DFT results

| compound | symmetry | system | functional | remark | isotropic hyperfine coupling constant of ¹⁷⁷Hf [MHz] | dipolar ¹⁷⁷Hf hyperfine coupling constant T (A∥ = a_iso + 2T) [MHz] |
|---|---|---|---|---|---|---|
| monoclinic hafnium(IV) oxide | - | Al on the Hf site adjacent to a Cu interstitial defect, charge +3, spin 1/2, about C1 symmetry, nucleus: Hf with 7 O at 2.01 to 2.31 Å, 2.14 Å from the atom with the most spin | HSE06 | the isotropic part lacks core polarization | -20.2 | -0.75 |
| HfZrO4 | Pc | C on O's site next to Ta on Hf's site, polar orthorhombic phase, Hf and Zr in alternate (001) planes, charge 0, spin 1/2, on the O site with 2 Hf and 1 Zr at a mean 2.11 Å, about C1 symmetry, nucleus: Hf with 6 O at 2.05 to 2.25 Å and 1 C at 2.23 Å, 2.23 Å from the atom with the most spin | PBEsol on HSE06 geometries | hardly checked against measurements for such a metal; this charge is never the stable one; the isotropic part lacks core polarization | -8.95 | 0.58 |